{"formula": "monoclinic BAsO₃", "sg": "Cc", "xc": "r2SCAN", "cell volume per atom [Å³/atom]": 13.8}